Calculated properties

We ran DD-r²SCAN on the (V_Ga + H_i) complex in β-gallium sesquioxide (C2/m, No. 12) (Ga site with O coordination number 4 and average bond distance 1.84 Å, supercell moment 2 μB for charge +2, 1 μB for charge +1) (remark: the same atoms are lower as another defect) and found that its configuration-coordinate difference ΔQ between the q = +2 and q = +1 equilibrium geometries is 7.05 amu^½ Å and its peak atomic displacement for the +2/+1 charge-state pair is 0.70 angstrom.

We ran HSE06 on In on Si's site next to interstitial O in diamond cubic Si (Fd-3m) (net spin 1 μB at charge 0 and 0 μB at charge -1) (remark: the pair isn't bound at some charges) and found that its configuration-coordinate difference ΔQ between the q = 0 and q = -1 equilibrium geometries is 4.53 amu^½ Å and its peak atomic displacement for the 0/-1 charge-state pair is 0.87 angstrom.